Relaxed structures from a DFT study of the reaction OMe* → H2C=O* + H* (ligand's decomposition on a metal; following MeOH → OMe* + H) on bare Ir(111)

They can include metastable forms and reference structures, such as a clean host or a free molecule. Learned potentials proposed many of the starting structures, and made any amorphous part.

A slab (CH3Ir64O), relaxed in r2SCAN+rVV10 with the first 32 atoms held:
69
Lattice="10.8437 0 0 -5.4218 9.3909 0 0 0 22.5" pbc="T T F"
Ir 0 1.565 6
Ir 2.711 1.565 6
Ir 5.422 1.565 6
Ir 8.133 1.565 6
Ir -1.355 3.913 6
Ir 1.355 3.913 6
Ir 4.066 3.913 6
Ir 6.777 3.913 6
Ir -2.711 6.261 6
Ir 0 6.261 6
Ir 2.711 6.261 6
Ir 5.422 6.261 6
Ir -4.066 8.608 6
Ir -1.355 8.608 6
Ir 1.355 8.608 6
Ir 4.066 8.608 6
Ir 1.355 0.783 8.213
Ir 4.066 0.783 8.213
Ir 6.777 0.783 8.213
Ir 9.488 0.783 8.213
Ir 0 3.13 8.213
Ir 2.711 3.13 8.213
Ir 5.422 3.13 8.213
Ir 8.133 3.13 8.213
Ir -1.356 5.478 8.213
Ir 1.355 5.478 8.213
Ir 4.066 5.478 8.213
Ir 6.777 5.478 8.213
Ir -2.711 7.826 8.213
Ir 0 7.826 8.213
Ir 2.711 7.826 8.213
Ir 5.422 7.826 8.213
Ir -0.001 0.007 10.39
Ir 2.705 0.004 10.387
Ir 5.418 0.001 10.389
Ir 8.13 0.001 10.389
Ir 6.774 2.349 10.389
Ir -1.357 2.351 10.395
Ir 1.355 2.371 10.423
Ir 4.061 2.351 10.392
Ir -2.709 4.697 10.389
Ir 0.019 4.686 10.423
Ir 2.702 4.693 10.411
Ir 5.417 4.699 10.388
Ir -4.069 7.045 10.387
Ir -1.357 7.039 10.387
Ir 1.353 7.042 10.392
Ir 4.064 7.043 10.389
Ir -0.013 1.541 12.567
Ir 2.728 1.546 12.563
Ir 5.424 1.563 12.567
Ir 8.127 1.561 12.568
Ir -1.384 3.913 12.565
Ir 4.085 3.908 12.563
Ir 6.775 3.915 12.568
Ir -2.714 6.263 12.567
Ir -0.008 6.282 12.563
Ir 2.717 6.28 12.562
Ir 5.423 6.26 12.567
Ir -4.065 8.603 12.567
Ir -1.358 8.606 12.568
Ir 1.355 8.61 12.568
Ir 4.068 8.605 12.568
Ir 1.335 3.901 12.674
O 1.407 3.936 14.627
H 0.291 2.256 15.128
H -0.596 3.8 15.159
C 0.387 3.334 15.364
H 0.625 3.448 16.427

A slab (CH3Ir64O), relaxed in r2SCAN+rVV10 with the first 32 atoms held:
69
Lattice="10.8437 0 0 -5.4218 9.3909 0 0 0 22.5" pbc="T T F"
Ir 0 1.565 6
Ir 2.711 1.565 6
Ir 5.422 1.565 6
Ir 8.133 1.565 6
Ir -1.355 3.913 6
Ir 1.355 3.913 6
Ir 4.066 3.913 6
Ir 6.777 3.913 6
Ir -2.711 6.261 6
Ir 0 6.261 6
Ir 2.711 6.261 6
Ir 5.422 6.261 6
Ir -4.066 8.608 6
Ir -1.355 8.608 6
Ir 1.355 8.608 6
Ir 4.066 8.608 6
Ir 1.355 0.783 8.213
Ir 4.066 0.783 8.213
Ir 6.777 0.783 8.213
Ir 9.488 0.783 8.213
Ir 0 3.13 8.213
Ir 2.711 3.13 8.213
Ir 5.422 3.13 8.213
Ir 8.133 3.13 8.213
Ir -1.356 5.478 8.213
Ir 1.355 5.478 8.213
Ir 4.066 5.478 8.213
Ir 6.777 5.478 8.213
Ir -2.711 7.826 8.213
Ir 0 7.826 8.213
Ir 2.711 7.826 8.213
Ir 5.422 7.826 8.213
Ir 0.001 0.004 10.386
Ir 2.706 0.006 10.39
Ir 5.419 0.002 10.39
Ir 8.131 0.001 10.39
Ir 6.774 2.349 10.389
Ir -1.357 2.351 10.392
Ir 1.351 2.37 10.423
Ir 4.062 2.35 10.393
Ir -2.711 4.698 10.389
Ir 0.006 4.692 10.411
Ir 2.689 4.688 10.424
Ir 5.414 4.697 10.388
Ir -1.358 7.041 10.389
Ir 1.352 7.042 10.392
Ir 4.063 7.04 10.387
Ir 6.773 7.046 10.387
Ir -0.017 1.546 12.562
Ir 2.725 1.541 12.566
Ir 5.428 1.561 12.568
Ir 8.131 1.562 12.567
Ir -1.374 3.908 12.561
Ir 4.095 3.913 12.565
Ir 6.78 3.915 12.567
Ir -2.71 6.26 12.568
Ir -0.005 6.279 12.562
Ir 2.719 6.283 12.563
Ir 5.427 6.263 12.567
Ir -4.066 8.603 12.567
Ir -1.355 8.604 12.567
Ir 1.357 8.61 12.568
Ir 4.069 8.606 12.569
Ir 1.377 3.901 12.674
O 1.299 3.929 14.626
H 2.414 2.243 15.112
H 3.296 3.788 15.178
C 2.313 3.317 15.364
H 2.063 3.413 16.426

A slab (CH3Ir64O), relaxed in r2SCAN+rVV10 with the first 32 atoms held:
69
Lattice="10.8437 0 0 -5.4218 9.3909 0 0 0 22.5" pbc="T T F"
Ir 0 1.565 6
Ir 2.711 1.565 6
Ir 5.422 1.565 6
Ir 8.133 1.565 6
Ir -1.355 3.913 6
Ir 1.355 3.913 6
Ir 4.066 3.913 6
Ir 6.777 3.913 6
Ir -2.711 6.261 6
Ir 0 6.261 6
Ir 2.711 6.261 6
Ir 5.422 6.261 6
Ir -4.066 8.608 6
Ir -1.355 8.608 6
Ir 1.355 8.608 6
Ir 4.066 8.608 6
Ir 1.355 0.783 8.213
Ir 4.066 0.783 8.213
Ir 6.777 0.783 8.213
Ir 9.488 0.783 8.213
Ir 0 3.13 8.213
Ir 2.711 3.13 8.213
Ir 5.422 3.13 8.213
Ir 8.133 3.13 8.213
Ir -1.356 5.478 8.213
Ir 1.355 5.478 8.213
Ir 4.066 5.478 8.213
Ir 6.777 5.478 8.213
Ir -2.711 7.826 8.213
Ir 0 7.826 8.213
Ir 2.711 7.826 8.213
Ir 5.422 7.826 8.213
Ir 0.001 0.004 10.387
Ir 2.706 0.005 10.389
Ir 5.42 0.002 10.389
Ir 8.131 0.001 10.391
Ir 6.775 2.348 10.389
Ir -1.355 2.351 10.393
Ir 1.352 2.371 10.423
Ir 4.061 2.351 10.393
Ir -2.712 4.699 10.389
Ir 0.007 4.692 10.412
Ir 2.691 4.688 10.422
Ir 5.416 4.697 10.389
Ir -1.359 7.043 10.389
Ir 1.353 7.041 10.392
Ir 4.063 7.041 10.387
Ir 6.773 7.046 10.385
Ir -0.017 1.545 12.563
Ir 2.725 1.549 12.563
Ir 5.424 1.564 12.569
Ir 8.13 1.562 12.569
Ir -1.381 3.903 12.564
Ir 4.088 3.909 12.563
Ir 6.777 3.916 12.567
Ir -2.712 6.261 12.566
Ir -0.004 6.287 12.565
Ir 2.72 6.285 12.562
Ir 5.425 6.262 12.566
Ir -4.066 8.606 12.566
Ir -1.358 8.607 12.567
Ir 1.357 8.612 12.569
Ir 4.07 8.606 12.569
Ir 1.355 3.913 12.668
O 1.399 3.889 14.623
H -0.613 4.017 15.118
H 0.27 5.561 15.113
C 0.367 4.482 15.345
H 0.585 4.361 16.411

A slab (CH3Ir64O), relaxed in r2SCAN+rVV10 with the first 32 atoms held:
69
Lattice="10.8437 0 0 -5.4218 9.3909 0 0 0 22.5" pbc="T T F"
Ir 0 1.565 6
Ir 2.711 1.565 6
Ir 5.422 1.565 6
Ir 8.133 1.565 6
Ir -1.356 3.913 6
Ir 1.356 3.913 6
Ir 4.066 3.913 6
Ir 6.777 3.913 6
Ir -2.711 6.261 6
Ir 0 6.261 6
Ir 2.711 6.261 6
Ir 5.422 6.261 6
Ir -4.066 8.608 6
Ir -1.356 8.608 6
Ir 1.356 8.608 6
Ir 4.066 8.608 6
Ir 1.356 0.783 8.214
Ir 4.066 0.783 8.214
Ir 6.777 0.783 8.214
Ir 9.488 0.783 8.214
Ir 0 3.13 8.214
Ir 2.711 3.13 8.214
Ir 5.422 3.13 8.214
Ir 8.133 3.13 8.214
Ir -1.356 5.478 8.214
Ir 1.356 5.478 8.214
Ir 4.066 5.478 8.214
Ir 6.777 5.478 8.214
Ir -2.711 7.826 8.214
Ir 0 7.826 8.214
Ir 2.711 7.826 8.214
Ir 5.422 7.826 8.214
Ir -0.003 0.004 10.39
Ir 5.419 0.003 10.391
Ir 8.13 -0.001 10.39
Ir 4.062 2.347 10.393
Ir 6.776 2.348 10.395
Ir -1.356 2.352 10.392
Ir 1.353 2.352 10.393
Ir -2.687 4.679 10.437
Ir -0.002 4.698 10.383
Ir 2.681 4.68 10.438
Ir 5.42 4.689 10.395
Ir -1.361 7.044 10.387
Ir 1.356 7.046 10.386
Ir 4.063 7.032 10.386
Ir 6.776 7.032 10.385
Ir -2.714 9.39 10.389
Ir 0.001 1.496 12.54
Ir -0.001 6.321 12.544
Ir 2.721 1.554 12.568
Ir 5.422 1.565 12.573
Ir 8.123 1.554 12.567
Ir -1.341 3.933 12.628
Ir 1.343 3.93 12.63
Ir 4.065 3.906 12.573
Ir 6.778 3.906 12.574
Ir -2.719 6.267 12.569
Ir 2.719 6.268 12.569
Ir 5.423 6.259 12.568
Ir -4.064 8.593 12.566
Ir -1.363 8.617 12.569
Ir 1.364 8.617 12.57
Ir 4.065 8.593 12.567
O 0.001 3.671 14.26
H 0.008 5.601 15.076
C 0.004 4.547 15.386
H -0.893 4.345 15.974
H 0.901 4.338 15.973

A slab (CH3Ir64O), relaxed in r2SCAN+rVV10 with the first 32 atoms held:
69
Lattice="10.8437 0 0 -5.4218 9.3909 0 0 0 22.5" pbc="T T F"
Ir 0 1.565 6
Ir 2.711 1.565 6
Ir 5.422 1.565 6
Ir 8.133 1.565 6
Ir -1.356 3.913 6
Ir 1.356 3.913 6
Ir 4.066 3.913 6
Ir 6.777 3.913 6
Ir -2.711 6.261 6
Ir 0 6.261 6
Ir 2.711 6.261 6
Ir 5.422 6.261 6
Ir -4.066 8.608 6
Ir -1.356 8.608 6
Ir 1.356 8.608 6
Ir 4.066 8.608 6
Ir 1.356 0.783 8.214
Ir 4.066 0.783 8.214
Ir 6.777 0.783 8.214
Ir 9.488 0.783 8.214
Ir 0 3.13 8.214
Ir 2.711 3.13 8.214
Ir 5.422 3.13 8.214
Ir 8.133 3.13 8.214
Ir -1.356 5.478 8.214
Ir 1.356 5.478 8.214
Ir 4.066 5.478 8.214
Ir 6.777 5.478 8.214
Ir -2.711 7.826 8.214
Ir 0 7.826 8.214
Ir 2.711 7.826 8.214
Ir 5.422 7.826 8.214
Ir -0.003 0.033 10.433
Ir 2.705 0.005 10.393
Ir 5.415 0 10.385
Ir -1.355 2.351 10.38
Ir 1.355 2.361 10.402
Ir 4.06 2.358 10.388
Ir 6.771 2.352 10.386
Ir -2.687 4.683 10.432
Ir 0.009 4.691 10.402
Ir 2.713 4.7 10.39
Ir 5.419 4.702 10.391
Ir -1.356 7.039 10.393
Ir 1.359 7.037 10.388
Ir 4.069 7.043 10.392
Ir 6.772 7.044 10.392
Ir 2.708 9.388 10.386
Ir 2.731 1.545 12.564
Ir 8.081 1.536 12.551
Ir -0.042 1.558 12.626
Ir 5.412 1.56 12.564
Ir -1.385 3.878 12.624
Ir 1.37 3.919 12.639
Ir 4.063 3.875 12.588
Ir 6.773 3.904 12.566
Ir -2.71 6.259 12.57
Ir -0.008 6.288 12.563
Ir 2.679 6.278 12.588
Ir 5.449 6.275 12.594
Ir -4.067 8.609 12.569
Ir -1.363 8.603 12.569
Ir 1.346 8.601 12.565
Ir 4.055 8.608 12.566
H 4.085 5.479 13.597
O -0.502 2.837 14.3
C 0.701 3.534 14.571
H 1.392 2.885 15.114
H 0.48 4.456 15.114

A slab (CH3Ir64O), relaxed in r2SCAN+rVV10 with the first 32 atoms held:
69
Lattice="10.8437 0 0 -5.4218 9.3909 0 0 0 22.5" pbc="T T F"
Ir 0 1.565 6
Ir 2.711 1.565 6
Ir 5.422 1.565 6
Ir 8.133 1.565 6
Ir -1.356 3.913 6
Ir 1.356 3.913 6
Ir 4.066 3.913 6
Ir 6.777 3.913 6
Ir -2.711 6.261 6
Ir 0 6.261 6
Ir 2.711 6.261 6
Ir 5.422 6.261 6
Ir -4.066 8.608 6
Ir -1.356 8.608 6
Ir 1.356 8.608 6
Ir 4.066 8.608 6
Ir 1.356 0.783 8.214
Ir 4.066 0.783 8.214
Ir 6.777 0.783 8.214
Ir 9.488 0.783 8.214
Ir 0 3.13 8.214
Ir 2.711 3.13 8.214
Ir 5.422 3.13 8.214
Ir 8.133 3.13 8.214
Ir -1.356 5.478 8.214
Ir 1.356 5.478 8.214
Ir 4.066 5.478 8.214
Ir 6.777 5.478 8.214
Ir -2.711 7.826 8.214
Ir 0 7.826 8.214
Ir 2.711 7.826 8.214
Ir 5.422 7.826 8.214
Ir 10.84 0.001 10.378
Ir 4.063 2.346 10.391
Ir 6.774 2.346 10.392
Ir -1.357 2.353 10.396
Ir 1.351 2.352 10.395
Ir -2.687 4.685 10.427
Ir -0.002 4.709 10.385
Ir 2.68 4.686 10.427
Ir 5.42 4.691 10.388
Ir -4.061 7.034 10.382
Ir -1.349 7.04 10.403
Ir 1.344 7.041 10.403
Ir 4.055 7.034 10.383
Ir -2.706 9.384 10.389
Ir -0.003 9.385 10.395
Ir 2.701 9.385 10.389
Ir 0.001 1.506 12.543
Ir 2.719 1.555 12.563
Ir 5.421 1.585 12.573
Ir 8.124 1.554 12.564
Ir -1.344 3.91 12.62
Ir 1.344 3.908 12.62
Ir 4.067 3.907 12.568
Ir 6.777 3.907 12.568
Ir -2.75 6.261 12.561
Ir 2.751 6.261 12.563
Ir 5.422 6.263 12.564
Ir -4.07 8.598 12.563
Ir -1.393 8.639 12.592
Ir 1.393 8.641 12.591
Ir 4.072 8.598 12.563
Ir 0 6.27 12.697
H 0.005 7.838 13.622
O -0.002 4.024 14.304
C -0.002 5.403 14.601
H -0.913 5.667 15.145
H 0.906 5.667 15.148

A slab (CH3Ir64O), relaxed in r2SCAN+rVV10 with the first 32 atoms held:
69
Lattice="10.8437 0 0 -5.4218 9.3909 0 0 0 22.5" pbc="T T F"
Ir 0 1.565 6
Ir 2.711 1.565 6
Ir 5.422 1.565 6
Ir 8.133 1.565 6
Ir -1.356 3.913 6
Ir 1.356 3.913 6
Ir 4.066 3.913 6
Ir 6.777 3.913 6
Ir -2.711 6.261 6
Ir 0 6.261 6
Ir 2.711 6.261 6
Ir 5.422 6.261 6
Ir -4.066 8.608 6
Ir -1.356 8.608 6
Ir 1.356 8.608 6
Ir 4.066 8.608 6
Ir 1.356 0.783 8.214
Ir 4.066 0.783 8.214
Ir 6.777 0.783 8.214
Ir 9.488 0.783 8.214
Ir 0 3.13 8.214
Ir 2.711 3.13 8.214
Ir 5.422 3.13 8.214
Ir 8.133 3.13 8.214
Ir -1.356 5.478 8.214
Ir 1.356 5.478 8.214
Ir 4.066 5.478 8.214
Ir 6.777 5.478 8.214
Ir -2.711 7.826 8.214
Ir 0 7.826 8.214
Ir 2.711 7.826 8.214
Ir 5.422 7.826 8.214
Ir -0.003 0.033 10.432
Ir 2.704 0.006 10.392
Ir 5.415 0 10.386
Ir 8.129 0 10.384
Ir 6.772 2.349 10.384
Ir -1.356 2.351 10.379
Ir 1.356 2.364 10.406
Ir 4.057 2.353 10.387
Ir -2.686 4.683 10.431
Ir 0.012 4.69 10.407
Ir 2.71 4.699 10.39
Ir 5.417 4.7 10.387
Ir -4.068 7.046 10.391
Ir -1.354 7.037 10.392
Ir 1.353 7.037 10.388
Ir 4.066 7.042 10.387
Ir 8.081 1.536 12.547
Ir 2.733 1.532 12.564
Ir -0.046 1.558 12.623
Ir 5.412 1.563 12.564
Ir -1.389 3.875 12.622
Ir 4.096 3.895 12.588
Ir 6.759 3.914 12.563
Ir -2.712 6.261 12.57
Ir -0.018 6.295 12.562
Ir 2.713 6.295 12.591
Ir 5.435 6.267 12.564
Ir -4.067 8.608 12.57
Ir -1.363 8.603 12.57
Ir 1.347 8.6 12.565
Ir 4.057 8.591 12.563
Ir 1.36 3.911 12.702
H 2.697 4.715 13.625
O -0.559 2.806 14.311
C 0.634 3.494 14.609
H 1.318 2.84 15.154
H 0.409 4.415 15.153

A slab (CH3Ir64O), relaxed in r2SCAN+rVV10 with the first 32 atoms held:
69
Lattice="10.8437 0 0 -5.4218 9.3909 0 0 0 22.5" pbc="T T F"
Ir 0 1.565 6
Ir 2.711 1.565 6
Ir 5.422 1.565 6
Ir 8.133 1.565 6
Ir -1.356 3.913 6
Ir 1.356 3.913 6
Ir 4.066 3.913 6
Ir 6.777 3.913 6
Ir -2.711 6.261 6
Ir 0 6.261 6
Ir 2.711 6.261 6
Ir 5.422 6.261 6
Ir -4.066 8.608 6
Ir -1.356 8.608 6
Ir 1.356 8.608 6
Ir 4.066 8.608 6
Ir 1.356 0.783 8.214
Ir 4.066 0.783 8.214
Ir 6.777 0.783 8.214
Ir 9.488 0.783 8.214
Ir 0 3.13 8.214
Ir 2.711 3.13 8.214
Ir 5.422 3.13 8.214
Ir 8.133 3.13 8.214
Ir -1.356 5.478 8.214
Ir 1.356 5.478 8.214
Ir 4.066 5.478 8.214
Ir 6.777 5.478 8.214
Ir -2.711 7.826 8.214
Ir 0 7.826 8.214
Ir 2.711 7.826 8.214
Ir 5.422 7.826 8.214
Ir -0.005 0.011 10.392
Ir 2.707 0.001 10.387
Ir 5.419 0.002 10.39
Ir 8.131 0.008 10.395
Ir -1.354 2.361 10.403
Ir 1.349 2.362 10.414
Ir 4.06 2.352 10.391
Ir 6.779 2.351 10.391
Ir -2.707 4.694 10.397
Ir -0.003 4.691 10.429
Ir 2.699 4.694 10.41
Ir 5.426 4.695 10.39
Ir -4.065 7.041 10.392
Ir -1.36 7.04 10.385
Ir 1.349 7.038 10.393
Ir 4.064 7.045 10.385
Ir -0.005 1.538 12.565
Ir 2.723 1.551 12.561
Ir 5.42 1.563 12.568
Ir 8.121 1.552 12.567
Ir -1.38 3.906 12.648
Ir 1.361 3.91 12.645
Ir 4.082 3.911 12.562
Ir 6.763 3.913 12.564
Ir -2.717 6.271 12.566
Ir -0.003 6.29 12.564
Ir 2.719 6.28 12.562
Ir 5.42 6.263 12.568
Ir -4.067 8.605 12.567
Ir -1.357 8.61 12.566
Ir 1.355 8.609 12.569
Ir 4.067 8.604 12.568
H -1.44 3.862 14.236
O 1.429 3.871 14.776
H 0.263 5.488 15.154
C 0.865 4.649 15.532
H 0.978 4.495 16.611
